We ran ωB97M-V//ωB97X-D3(BJ) on the gas-phase dissociation Si(vinyl)Cl → Si(vinyl) + Cl (remark: not checked against measurements) and found that its BDE(0 K) is 4.61 eV. When V_OH defect (one H inside an O vacancy) in a-In-Ga-Zn-O with In:Ga:Zn = 1:2:1 is calculated with HISS (remark: a learned potential made the glass; not checked against measurements; in r2SCAN it would probably ionise first at some sites), the σ of the lowest single-hop energy barrier over sites, metal-bound H → hydroxyl, charge +1 is 0.35 eV and the σ(E_a,min) over sites for a single metal-to-metal H hop, q = +1 is 0.47 eV.